{"formula": "GaAl7N8", "sg": "Cm", "case": "interstitial Au, an ordered alloy", "xc": "HSE06", "remark": "this charge state isn't settled", "nearest-neighbour Au–N distance, charge state +2 [angstrom]": 1.90}